DFT results

two-quintuple-layer α-In2Se3 slab with stacking sequence AbBcA-BaCcB and both tetrahedral sides turned away from the van der Waals gap, layers pressed together at 1 GPa, registry given from bottom to top, anions as capital letters / LDA (remark: not checked against measurements; a layer's own planes slip at some shifts, so it may keep its form only by symmetry) / interlayer spacing between the facing atomic planes: 2.654 Å / electrostatic potential step (vacuum above minus below): 51.2 mV / interlayer shear mode of rigid layers: 16.6 cm-1 / interlayer breathing mode of rigid layers: 28.9 cm-1 / mean electrostatic potential at the upper layer's atoms minus the lower's: 51.9 mV
an antiparallel bilayer of GaSe in AbbA CbbC stacking, sites lettered from the bottom, anions in capitals / r2SCAN+rVV10 / interlayer spacing between the facing atomic planes: 3.294 Å / interlayer shear mode of rigid layers: 12.9 cm-1 / interlayer breathing mode of rigid layers: 23.3 cm-1